Computed values

Calculations on the complex formed by a titanium atom occupying a silicon lattice site and an interstitial hydrogen atom (Ti_Si–H_i) in beta-Si3N4 (No. 176) (M_tot = 0 μ_B at q = +1, M_tot = 1 μ_B at q = 0, metastable state at q = 0) with HISS (remark: such values missed their lab check) yield a structural relaxation energy of the q = +1 state from the atomic positions of the q = 0 state of 0.88 eV, a Huang–Rhys S of the final charge state +1 after a vertical transition at the geometry of charge state 0 of 11, an effective phonon energy ħΩ in charge state +1, along the +1/0 configuration coordinate of 73 meV, a structural relaxation energy of the q = 0 state from the atomic positions of the q = +1 state of 0.89 eV, a Huang–Rhys S of the final charge state 0 after a vertical transition at the geometry of charge state +1 of 11 and an effective phonon energy ħΩ in charge state 0, along the +1/0 configuration coordinate of 70 meV.
With GGA-PBEsol, we obtain for the band of the O-H stretch of weakly hydrogen-bonded OH bonded to Si (the lower in wavenumber of 2 such; one mode per cell) at the reacting site before the step O-H* + GaMe3 → O-GaMe2* + CH4 on hydroxylated α-cristobalite SiO2(101) (single silanols, 4.9 OH/nm²) (cell covering 1.6 square nanometres) (remark: not checked against measurements) an out-of-plane IR intensity per cell of 15 km/mol.
With LAK on r2SCAN geometries, we obtain for an In atom (bonded to 5 O; to 6 O without the defect; 2.58 Å from the defect) at an O vacancy holding one H (charge -1; as H on metal; the missing O was bonded to 1 In, 1 Ga and 2 Zn; nearest metals Zn at 1.6 Å, Ga at 1.7 Å, Zn at 2.0 Å, In at 2.6 Å and Zn at 3.2 Å) in amorphous In-Ga-Zn oxide (In:Ga:Zn = 4:2:3) (remark: such values missed their lab check, which had only other elements; a learned potential made the glass; it may ionize in a larger cell; metals trap two of the electrons, and in HSE06 such forms are almost never as stable as charge +1; the sign means little, as η is near 1) a ¹¹⁵In quadrupolar coupling constant C_Q of -203 MHz.
Calculations on R3m InGaZnO4 with 11.1% of the Zn atoms replaced by Sb (1.4×10²¹ cm⁻³) (non-SOC calculation, crystal with distinct Ga and Zn layers, ordered array of charge-neutral dopants, local symmetry Cs, undoped lattice constants from r2SCAN) with r²SCAN (remark: the same calculation in HSE06 missed its lab check; another form is close in energy, and other methods may prefer it) yield a shift of the absorption onset to higher energy on filling the rigid bands of the undoped host with as many electrons of 1.350 eV, an optical effective mass of the undoped host in the rigid-band approximation at the same electron concentration of 0.467 m0 and a bare plasma energy for the same number of electrons in the rigid bands of the undoped host of 2.01 eV.
Calculations on a C atom (in a molecule with no bond to the surface; bonded to H, 2 C and Ru; one of 8 alike) of intact adsorbed Ru(EtCp)2 on hydroxylated monoclinic HfO2(-111) surface (2.3 terminal OH/nm², 2.3 bridging OH/nm²) (surface coverage 0.76 nm⁻²) with r2SCAN+rVV10 yield a bond distance R(C–H) of 1.08 Å, a d_C-C of 1.43 Å, a bond distance R(C–Ru) of 2.17 Å and a height above the topmost non-hydrogen atom of the adsorbate-free surface of 3.8 Å.
With r²SCAN, we obtain for vacancy-assisted tin migration in hexagonal WC (No. 187) (substitutional on the C site, paired with V_C) (remark: this method missed its lab check; an upper bound) an Ea for diffusion at constant cv of 3.61 eV.
Calculations on the reaction Al(iPr-amd)* → Al* + iPr-amd* on Al/Cu-terminated θ-CuAl2(101) (iPr-amd: N,N'-diisopropylacetamidinate) with r2SCAN+rVV10//rev-vdW-DF2 (remark: this method puts whole depositions too far uphill) yield an energy of reaction with all species adsorbed separately of 0.01 eV.
Calculations on an O atom (bonded to 1 In and 3 Zn at 1.88 to 2.27 Å) in amorphous phase of In-Ga-Zn-O with 1:1:2 cation stoichiometry (defect-free quenched configuration #7) with HSE06 on r2SCAN geometries (remark: such values missed their lab check; a learned potential made the glass) yield a C_Q (e²qQ/h) of ¹⁷O of 2.57 MHz.
With r²SCAN, we obtain for an O vacancy with added H near the interface of Al-doped HfO2/SiO2 on Si(001) (0.5 Å into the amorphous SiO2 from interface 2, the first interface of SiO2 with HfO2) (remark: one site in one model; shallow levels aren't counted; the passivant doesn't stay bonded at the defect; includes a wider rearrangement of the stack) a thermodynamically stable charge state with the Fermi level at the Si valence band maximum of 1 e and a q at EF = E_CBM of Si of -1 e.
Calculations on an interstitial phosphorus atom (P_i) in monoclinic Ga2O3 (+5 charge state, 1 × 10²⁰ defects per cm³, excluding phonon scattering by free carriers) with r2SCAN + T-matrix and Boltzmann transport (remark: this method missed its lab check on dopants that give free carriers; the defect's scattering is probably a little low; rough, as a distortion around the defect is nearly unstable) yield an average phonon-defect scattering rate at 1.5 THz of 99 ns⁻¹, an average phonon-defect scattering rate at 2 THz of 180 ns⁻¹, an average phonon-defect scattering rate at 3 THz of 360 ns⁻¹, an average phonon-defect scattering rate at 4 THz of 260 ns⁻¹ and an average phonon-defect scattering rate at 6 THz of 250 ns⁻¹.
With HISS, we obtain for interstitial C near the interface of Al2O3 on 4H-SiC(0001) (0.5 Å into the amorphous Al2O3 from interface 2, the C face, (000-1), of 4H-SiC against Al2O3, bonded to 1 C + 3 Si at charge +2, bonded to 2 Al + 1 C + 1 Si at charge -4) (remark: one site in one model; a metastable level in HSE06; includes a wider rearrangement of the stack; involves a charge that breaks a bond of the interface's own; not converged with the cell's size; the same calculation in HSE06 missed its lab check) a thermodynamic transition level ε(0/-1) relative to the 4H-SiC valence band maximum of 2.29 eV and a thermodynamic transition level ε(-1/-2) relative to the 4H-SiC valence band maximum of 1.39 eV.
With HSE, we obtain for interstitial O near the Al2SiO5/GaN(0001) interface (0.0 Å into the amorphous Al2SiO5 from interface 2, the N face, (000-1), of GaN against Al2SiO5, bonded to 1 Al + 3 Ga at charge +2, bonded to 1 Ga + 2 Si at charge -2, Fermi level at the VBM of GaN, against O2 molecules) (remark: one site in one model; its depth differs with its charge; not checked against measurements) an E_form(q = +1) of -0.43 eV.
Calculations on the reaction Ni(CH2CHCH2)(CH2CHCH)* → Ni(CH2CHCH2)* + CH2CHCH* on Al-terminated NiAl(100) with r2SCAN+rVV10//rev-vdW-DF2 (remark: this method puts whole depositions too far uphill) yield an energy of reaction with all species adsorbed separately of -0.30 eV.
Calculations on a Ga atom (bonded to 4 O; to 5 O without the defect; 3.94 Å from the defect) at interstitial H (charge -1; as a hydroxyl; nearest metals Ga at 2.4 Å, Ga at 2.5 Å, Ga at 2.9 Å, Ga at 3.0 Å and Ga at 3.2 Å) in non-crystalline Ga-Zn oxide of metal composition Ga:Zn = 5:1 with HSE06 on r2SCAN geometries (remark: such values missed their lab check; a learned potential made the glass; metals trap two of the electrons; includes a lasting rearrangement of the glass) yield a ⁷¹Ga quadrupole coupling C_Q (eQV_zz/h) of 23.2 MHz.
With GGA-PBEsol, we obtain for N diffusion along the Σ5 (001) twist grain boundary in bcc Mo (remark: the same calculation in r2SCAN missed its lab check) an activation energy for migration of interstitial N along [310] of 1.71 eV and an activation energy for migration of interstitial N along [-130] of 1.71 eV.
Calculations on gaseous GaF2Cl (name: chlorodifluorogallium) with G0W0@ωB97X-D3(BJ)//ωB97X-D3(BJ) yield a binding energy of occupied level 1, counted from the highest, with levels of like energy grouped of 13.0 eV.